We ran SevenNet-0+D3(BJ) (machine-learned potential) on zinc-blende indium(III) phosphide (-1.5% uniaxial strain along [110]) and found that its energy relative to the unstrained cell is 1.362 meV/atom and its uniaxial stress, positive in tension is -1.137 GPa.
We ran MACE-MPA-0 (machine-learned potential) on rhombohedral CeSrH6 (space group R-3m) (+2.25% shear strain between [0001] and [1-100]) and found that its energy relative to the unstrained cell is 0.751 meV/atom and its shear stress is 1.029 GPa.
When CsCl-type RuSi (space group Pm-3m) (+2% biaxial strain in the (001) plane, other dimensions held) is calculated with RPBE, the energy relative to the unstrained cell is 17.66 meV/atom and the mean in-plane stress, positive in tension is 10.71 GPa.
When a free-standing 2D crystal of Sn2HfSe6 (+0.75% biaxial strain in its plane) is calculated with PET-MAD-S 1.6 (machine-learned potential), the energy relative to the unstrained cell is 1.141 meV/atom and the mean in-plane stress, positive in tension is 0.571 N/m.
We ran DFT (PBE) on monoclinic Ta2YLaO8 (space group C2) (+0.75% biaxial strain in the (001) plane) and found that its energy relative to the unstrained cell is 0.741 meV/atom and its mean in-plane stress, positive in tension is 1.182 GPa.
We ran GFN1-xTB (tight binding) on trigonal ordered In0.5Ga0.5N (space group P3m1) (+1% uniaxial strain along [0001]) and found that its energy relative to the unstrained cell is 0.642 meV/atom and its uniaxial stress, positive in tension is 1.396 GPa.
When titania (anatase) (-2.25% uniaxial strain along [001]) is calculated with DFT (PBE), the energy relative to the unstrained cell is 2.141 meV/atom and the uniaxial stress, positive in tension is -2.472 GPa.
When tetragonal SnHfSr2O6 (space group I4/m) (-3% uniaxial strain along [110], other dimensions held) is calculated with DFT (PBE), the energy relative to the unstrained cell is 11.43 meV/atom and the uniaxial stress, positive in tension is -8.797 GPa.
We ran MACE-MPA-0 (machine-learned potential) on FeO (space group Fm-3m) (+2.4% biaxial strain in the (111) plane, other dimensions held) and found that its energy relative to the unstrained cell is 17.91 meV/atom and its mean in-plane stress, positive in tension is 10.74 GPa.
We ran DFT-LDA on rhombohedral MoTiNa2O6 (space group R3) (+1.5% biaxial strain in the (0001) plane) and found that its energy relative to the unstrained cell is 4.367 meV/atom and its mean in-plane stress, positive in tension is 4.156 GPa.
When monoclinic ordered W0.25Mo0.75Si2 (space group C2/m) (+1.6% biaxial strain in the (001) plane) is calculated with SevenNet-l3i5 (machine-learned potential), the energy relative to the unstrained cell is 6.368 meV/atom and the mean in-plane stress, positive in tension is 4.567 GPa.
We ran PET-OMat-S (machine-learned potential) on Mn4SiGe3 (space group R3) (-3% biaxial strain in the (11-20) plane) and found that its energy relative to the unstrained cell is 18.66 meV/atom and its mean in-plane stress, positive in tension is -8.155 GPa.
When CuPt-ordered GaP0.5As0.5 (+1% biaxial strain in the (0001) plane) is calculated with SCAN, the energy relative to the unstrained cell is 2.471 meV/atom and the mean in-plane stress, positive in tension is 1.831 GPa.
When tetragonal ordered PbSe0.25S0.25Te0.5 (space group P4/mmm) (+4.5% shear strain between [001] and [110]) is calculated with WC, the energy relative to the unstrained cell is 2.902 meV/atom and the shear stress is 0.659 GPa.
When monoclinic Nb6C5 (+4.5% biaxial strain in the (010) plane) is calculated with PET-OMat-S (machine-learned potential), the energy relative to the unstrained cell is 65.64 meV/atom and the mean in-plane stress, positive in tension is 17.57 GPa.
We ran PET-MAD-S 1.6 (machine-learned potential) on monoclinic ordered Ga0.25In0.75N (space group Pm) (+2% biaxial strain in the (001) plane) and found that its energy relative to the unstrained cell is 8.930 meV/atom and its mean in-plane stress, positive in tension is 4.891 GPa.
When tetragonal Fe3Mn (space group P4/mmm) (-2% biaxial strain in the (110) plane) is calculated with SevenNet-l3i5 (machine-learned potential) (remark: doubtful: it relaxed to a cell whose proportions differ from the given one's by over 8%), the energy relative to the unstrained cell is 2.276 meV/atom and the mean in-plane stress, positive in tension is -1.550 GPa.
When monoclinic SiGe2N4 (space group P21/m) (+1% biaxial strain in the (001) plane) is calculated with DFT (PBEsol), the energy relative to the unstrained cell is 2.471 meV/atom and the mean in-plane stress, positive in tension is 3.721 GPa.
When monoclinic ordered Si0.5Ge2.5N4 (space group Cc) (-2.4% biaxial strain in the (001) plane) is calculated with r2SCAN meta-GGA, the energy relative to the unstrained cell is 17.20 meV/atom and the mean in-plane stress, positive in tension is -9.682 GPa.
We ran rev-vdW-DF2 on tetragonal ordered Zr0.25Ti0.75O2 (space group P-4m2) (-2.4% biaxial strain in the (110) plane) and found that its energy relative to the unstrained cell is 9.207 meV/atom and its mean in-plane stress, positive in tension is -4.999 GPa.
We ran Tersoff (force field) on monoclinic ordered Ge0.8125Si0.1875 (space group Cm) (-1.5% uniaxial strain along [010]) and found that its energy relative to the unstrained cell is 2.262 meV/atom and its uniaxial stress, positive in tension is -2.155 GPa.
We ran PET-OMAD-S (machine-learned potential) on GeSiN2O (space group P21) (-0.75% biaxial strain in the (100) plane) and found that its energy relative to the unstrained cell is 0.998 meV/atom and its mean in-plane stress, positive in tension is -1.701 GPa.
We ran SevenNet-0 (machine-learned potential) on rhombohedral ordered ZnSn0.5Ge0.5O3 (space group R3) (+3% biaxial strain in the (10-10) plane, other dimensions held) and found that its energy relative to the unstrained cell is 22.69 meV/atom and its mean in-plane stress, positive in tension is 10.43 GPa.
When a free-standing 2D crystal of Ge2SbAlS5 (+0.8% biaxial strain in its plane) is calculated with DFT (PBEsol), the energy relative to the unstrained cell is 0.895 meV/atom and the mean in-plane stress, positive in tension is 1.601 N/m.
When cubic SnInNi2 (space group Fm-3m) (+2% biaxial strain in the (001) plane, other dimensions held) is calculated with PET-OMat-S (machine-learned potential), the energy relative to the unstrained cell is 8.833 meV/atom and the mean in-plane stress, positive in tension is 4.229 GPa.
We ran SevenNet-0 (machine-learned potential) on normal spinel magnesium gallate (-3% biaxial strain in the (001) plane) and found that its energy relative to the unstrained cell is 11.06 meV/atom and its mean in-plane stress, positive in tension is -5.721 GPa.
When a free-standing 2D crystal of ordered Ta0.5Nb0.5SeSI2 (+3% uniaxial strain in its plane, at right angles to a shortest lattice vector, other dimensions held) is calculated with DFT (PBEsol), the energy relative to the unstrained cell is 4.603 meV/atom and the uniaxial stress, positive in tension is 1.252 N/m.
When beta-Ge3N4 (space group P63/m) (+1.5% uniaxial strain along [0001]) is calculated with SevenNet-l3i5+D3(BJ) (machine-learned potential), the energy relative to the unstrained cell is 2.803 meV/atom and the uniaxial stress, positive in tension is 4.760 GPa.
We ran PET-OMAD-S (machine-learned potential) on tetragonal lithium indium oxide (+2% uniaxial strain along [001]) and found that its energy relative to the unstrained cell is 0.980 meV/atom and its uniaxial stress, positive in tension is 1.312 GPa.
We ran DFT (PBE) on tetragonal ordered Sc0.5Al0.5N (space group P4/mmm) (+2% biaxial strain in the (110) plane) and found that its energy relative to the unstrained cell is 9.791 meV/atom and its mean in-plane stress, positive in tension is 7.499 GPa.
When wurtzite GaN (space group P63mc) (+1.5% biaxial strain in the (0001) plane) is calculated with GFN1-xTB (tight binding), the energy relative to the unstrained cell is 3.798 meV/atom and the mean in-plane stress, positive in tension is 3.058 GPa.
We ran DFT (PBEsol) on cubic Ge3As4 (space group I-43d) (+1.6% biaxial strain in the (001) plane, other dimensions held) and found that its energy relative to the unstrained cell is 1.732 meV/atom and its mean in-plane stress, positive in tension is 0.753 GPa.